DFT results

a-As50.5Se49.5 by HSE (remark: a learned potential made the glass) -> calculated bandgap without tail states 2.11 eV
a-Ge31Sb11Se42.9Te15.1 by r2SCAN+D3 (remark: a learned potential made the glass) -> calculated bandgap without tail states 1.37 eV
amorphous As27Ge21Si6Te46 by HSE (remark: a learned potential made the glass) -> calculated bandgap without tail states 1.45 eV
a-As11Ge17Sb20Se52 by HSE (remark: a learned potential made the glass) -> calculated bandgap without tail states 1.86 eV
a-As11Ge30Si10Te49 by HSE (remark: a learned potential made the glass) -> calculated bandgap without tail states 1.48 eV
amorphous As46Ga9S45 by r2SCAN+D3 (remark: a learned potential made the glass) -> calculated bandgap without tail states 1.65 eV
a-As23Se26.9Te50 by r2SCAN+D3 (remark: a learned potential made the glass) -> calculated bandgap without tail states 1.12 eV
a-As27S56.9Se16.1 by r2SCAN+D3 (remark: a learned potential made the glass) -> calculated bandgap without tail states 1.99 eV
amorphous As19S81 by HSE (remark: a learned potential made the glass) -> calculated bandgap without tail states 2.91 eV
a-As24Se64.5Si11.5 by HSE (remark: a learned potential made the glass) -> calculated bandgap without tail states 2.52 eV
amorphous Ge20Te80 by HSE (remark: a learned potential made the glass) -> calculated bandgap without tail states 1.27 eV
a-Ge18Se82 by HSE (remark: a learned potential made the glass) -> calculated bandgap without tail states 2.35 eV
a-As27Se40.9Te32.1 by HSE (remark: a learned potential made the glass) -> calculated bandgap without tail states 1.74 eV
a-As27Ge18Sb11Se7.9Te36.1 by HSE (remark: a learned potential made the glass) -> calculated bandgap without tail states 1.42 eV
a-As6Ge18Se11.7Si11Te53.3 by HSE (remark: a learned potential made the glass) -> calculated bandgap without tail states 1.50 eV
amorphous As24S63.1Se12.9 by HSE (remark: a learned potential made the glass) -> calculated bandgap without tail states 2.78 eV
a-Ga5Ge40S28.6Te26.4 by HSE (remark: a learned potential made the glass) -> calculated bandgap without tail states 1.63 eV
amorphous Sb24Ga12Ge11.5Se52.5 by HSE (remark: a learned potential made the glass) -> calculated bandgap without tail states 1.88 eV
amorphous As40Te38.4Se21.6 by HSE (remark: a learned potential made the glass) -> calculated bandgap without tail states 1.55 eV
a-Ge33Te67 by r2SCAN+D3 (remark: a learned potential made the glass) -> calculated bandgap without tail states 0.92 eV
amorphous As40Ge6Se54 by HSE (remark: a learned potential made the glass) -> calculated bandgap without tail states 2.20 eV
amorphous Sb23As19Se34.2Te23.8 by r2SCAN+D3 (remark: a learned potential made the glass) -> calculated bandgap without tail states 1.25 eV
amorphous Ge20Sb19Te61 by HSE (remark: a learned potential made the glass) -> calculated bandgap without tail states 1.28 eV
amorphous As47S53 by HSE (remark: a learned potential made the glass) -> calculated bandgap without tail states 2.50 eV